With vdW-DF-C09, we obtain for the (110) surface of TaNbWMo (P4mm) (4.5 Å film) (remark: doubtful: it includes the strain energy of another functional's geometry) a surface energy of 3.31 J/m². Calculations on the (1 0 0) surface plane of tetragonal BiAu4Pd4 (I4/mmm, No. 139) (8.7 Å thick film) with r2SCAN yield a work function φ of 4.67 eV. With PBEsol, we obtain for the (1 1 0) surface plane of monoclinic Ce4N2Se3 (C2/c, No. 15) (7.8 Å thick film) a mean nearest-neighbour distance of 2.435 angstrom, a film thickness (nucleus to nucleus) of 7.587 angstrom and a closest atom–atom distance of 2.108 angstrom. Calculations on the (0001) surface plane of rhombohedral Ag2Au2Mg3 (R-3m, No. 166) (20.1 Å thick film) with HSE06 (remark: doubtful: it includes the strain energy of another functional's geometry) yield a surface energy of 0.90 J/m². With r2SCAN, we obtain for monoclinic Au3O4 (P2_1/c, No. 14) a mean atomic volume of 14.0 Å³/atom. With r2SCAN, we obtain for the (0 1 0) surface plane of monoclinic TaVO4 (P2_1/c, No. 14) (7.0 Å thick film) a largest single-site spin moment (m_max) of 1.670 Bohr magnetons. Calculations on monoclinic Ti6PbSrO14 (Pm, No. 6) with r2SCAN yield a m_h* (harmonic average over directions) of 1.827 m₀, an optical transition energy (median) of 6.554 eV and an excess enthalpy over a mechanical mixture of P21/m PbTi3O7 and P21/m SrTi3O7 of -1.030 meV/atom. With PBEsol, we obtain for the (11-20) surface plane of rhombohedral MoGeO2 (R-3m, No. 166) (4.2 Å thick film) a surface energy of 1.34 J/m². With HSE06, we obtain for MnFe2CoNi2 (P4mm) a net magnetization of 2.12 μ_B/atom. Calculations on Nb_{Ta} (site 5 of 5) in monoclinic Ta5C2N3 (Cm, No. 8) (1 out of 15) with HSE06 yield a DOS within ~0.4 eV of E_F of 0.379 states/eV per atom. With r2SCAN, we obtain for the (11-20) surface plane of trigonal RhCsSe2 (P-3m1, No. 164) (11.6 Å thick film) a computed lowest direct band-gap energy E_dir of 0.565 eV. Calculations on CsOsF6 (R-3m) with r2SCANh yield a lowest photon energy hν with α ≥ 10 μm⁻¹ of 5.884 eV, an optical reflectivity at a wavelength of 589 nm of 5.215 %, a refractive index at a wavelength of 589 nm of 1.592, an extinction coefficient at 589 nm of 0.000, a refractive index at a wavelength of 193 nm of 1.165 and an extinction coefficient at 193 nm of 1.659. Calculations on Cu_{U}⁰ in cubic Cu4AuU (F-43m, No. 216) (relative to the pure elements, supercell of 24 atoms) with LDA (remark: not the ground state) yield a defect formation energy of 0.74 eV. Calculations on the (0 0 1) surface plane of monoclinic Ag2SrTe2 (C2/c, No. 15) (13.5 Å thick film) with LDA yield an IP of 4.63 eV. Calculations on the (1 0 0) surface plane of orthorhombic CeSr2O4 (Pbam, No. 55) (6.1 Å thick film) with SevenNet-0 (machine-learned potential) yield a surface energy of 0.98 J/m². With LDA, we obtain for Ge2BiSbSe5 (Cm) a mean atomic volume of 25.3 Å³/atom.